Calculated properties

| crystal | symmetry | functional | HSE06 band gap including spin–orbit coupling [eV] | E_inv (HSE06, negative for inverted bands) [eV] |
|---|---|---|---|---|
| HgGaSbTe | R3m | HSE06 with spin-orbit coupling | 0.00 | -0.04 |